{"compound": "Al3N2As", "space_group": "P6_3mc", "method": "GGA-PBEsol", "electronic density of states near the Fermi level (within about 0.4 eV) [states/eV per atom]": 0.164}